Simulation summary

Hf3Pd2Al4 (space group C2/m, #12) by DFT-r2SCAN → abs. cross section per particle volume (small sphere in water, 400–700 nm) 16 μm²/μm³, abs. cross section per particle volume (small sphere in water, 700–1350 nm) 6.1 μm²/μm³
IrPd2In3 (space group Cmmm) by DFT-r2SCAN → abs. cross section per particle volume (small sphere in water, 400–700 nm) 23 μm²/μm³, abs. cross section per particle volume (small sphere in water, 700–1350 nm) 7.5 μm²/μm³
Sc5Ni4Si6 (space group Immm, #71) by DFT-r2SCAN → abs. cross section per particle volume (small sphere in water, 400–700 nm) 13 μm²/μm³, abs. cross section per particle volume (small sphere in water, 700–1350 nm) 4.8 μm²/μm³
NdIr4B4 (space group P4_2/n, #86) by DFT-r2SCAN → abs. cross section per particle volume (small sphere in water, 400–700 nm) 12 μm²/μm³, abs. cross section per particle volume (small sphere in water, 700–1350 nm) 4.8 μm²/μm³
Sn6AsTe3S2 (space group C2/m, #12) by r2SCAN+rVV10 → abs. cross section per particle volume (small sphere in water, 400–700 nm) 8.7 μm²/μm³, abs. cross section per particle volume (small sphere in water, 700–1350 nm) 1.8 μm²/μm³
LaEuIr2B2N2 (space group P4mm, #99) by DFT-r2SCAN → abs. cross section per particle volume (small sphere in water, 400–700 nm) 20 μm²/μm³, abs. cross section per particle volume (small sphere in water, 700–1350 nm) 7.6 μm²/μm³
MgVIr2 (space group P4/mmm, #123) by DFT-r2SCAN → abs. cross section per particle volume (small sphere in water, 400–700 nm) 11 μm²/μm³, abs. cross section per particle volume (small sphere in water, 700–1350 nm) 4.3 μm²/μm³
Y2Ni4ZnAs3 (space group P-4m2, #115) by DFT-r2SCAN → abs. cross section per particle volume (small sphere in water, 400–700 nm) 19 μm²/μm³, abs. cross section per particle volume (small sphere in water, 700–1350 nm) 8.1 μm²/μm³
Ag2Au6Zn (space group P4_2/mnm, #136) by DFT-r2SCAN → abs. cross section per particle volume (small sphere in water, 400–700 nm) 33 μm²/μm³, abs. cross section per particle volume (small sphere in water, 700–1350 nm) 1.0 μm²/μm³
Hf4AlC2P (space group P-6m2, #187) by DFT-r2SCAN → abs. cross section per particle volume (small sphere in water, 400–700 nm) 14 μm²/μm³, abs. cross section per particle volume (small sphere in water, 700–1350 nm) 6.0 μm²/μm³
La2Ir5B2 (space group R-3m, #166) by DFT-r2SCAN → abs. cross section per particle volume (small sphere in water, 400–700 nm) 12 μm²/μm³, abs. cross section per particle volume (small sphere in water, 700–1350 nm) 4.4 μm²/μm³
YCuBC (space group P4/nmm, #129) by DFT-r2SCAN → abs. cross section per particle volume (small sphere in water, 400–700 nm) 18 μm²/μm³, abs. cross section per particle volume (small sphere in water, 700–1350 nm) 9.2 μm²/μm³
Sc4GaGeN2 (space group P-6m2) by DFT-r2SCAN → abs. cross section per particle volume (small sphere in water, 400–700 nm) 21 μm²/μm³, abs. cross section per particle volume (small sphere in water, 700–1350 nm) 4.8 μm²/μm³
ScGa2Sn (space group P4/mmm, #123) by DFT-r2SCAN → abs. cross section per particle volume (small sphere in water, 400–700 nm) 12 μm²/μm³, abs. cross section per particle volume (small sphere in water, 700–1350 nm) 3.4 μm²/μm³
TaNb2W (space group P4/mmm, #123) by DFT-r2SCAN → abs. cross section per particle volume (small sphere in water, 400–700 nm) 13 μm²/μm³, abs. cross section per particle volume (small sphere in water, 700–1350 nm) 5.3 μm²/μm³
BaPd4In6 (space group I-42m, #121) by DFT-r2SCAN → abs. cross section per particle volume (small sphere in water, 400–700 nm) 16 μm²/μm³, abs. cross section per particle volume (small sphere in water, 700–1350 nm) 4.6 μm²/μm³
Sr3CaAu4 (space group Im-3m) by DFT-r2SCAN → abs. cross section per particle volume (small sphere in water, 400–700 nm) 36 μm²/μm³, abs. cross section per particle volume (small sphere in water, 700–1350 nm) 8.6 μm²/μm³
Au2SnTe3 (space group P-3m1, #164) by r2SCAN+rVV10 → abs. cross section per particle volume (small sphere in water, 400–700 nm) 12 μm²/μm³, abs. cross section per particle volume (small sphere in water, 700–1350 nm) 2.5 μm²/μm³
YPdIn5 (space group P4/mmm, #123) by DFT-r2SCAN → abs. cross section per particle volume (small sphere in water, 400–700 nm) 14 μm²/μm³, abs. cross section per particle volume (small sphere in water, 700–1350 nm) 4.4 μm²/μm³
Y2AuAl6Ge4 (space group R-3m, #166) by DFT-r2SCAN → abs. cross section per particle volume (small sphere in water, 400–700 nm) 11 μm²/μm³, abs. cross section per particle volume (small sphere in water, 700–1350 nm) 6.7 μm²/μm³
Sr2Mg4AgAu3 (space group P-4m2, #115) by DFT-r2SCAN → abs. cross section per particle volume (small sphere in water, 400–700 nm) 26 μm²/μm³, abs. cross section per particle volume (small sphere in water, 700–1350 nm) 3.3 μm²/μm³
LaNb6Sn5 (space group R-3m, #166) by DFT-r2SCAN → abs. cross section per particle volume (small sphere in water, 400–700 nm) 12 μm²/μm³, abs. cross section per particle volume (small sphere in water, 700–1350 nm) 4.9 μm²/μm³
MoCrGa (space group I4mm, #107) by DFT-r2SCAN → abs. cross section per particle volume (small sphere in water, 400–700 nm) 8.5 μm²/μm³, abs. cross section per particle volume (small sphere in water, 700–1350 nm) 2.8 μm²/μm³
Ca2Pd3AgSb4 (space group P-4m2, #115) by DFT-r2SCAN → abs. cross section per particle volume (small sphere in water, 400–700 nm) 24 μm²/μm³, abs. cross section per particle volume (small sphere in water, 700–1350 nm) 6.6 μm²/μm³